Calculated properties

Task: estimate the PBEsol on HSE06 bands with spin–orbit coupling result for Si5C3 [I-42m, no. 121] (uniaxially strained by +3% along [001]).
Answer: longitudinal electron mobility (parallel to stress, 300 K) 4058 cm2/V·s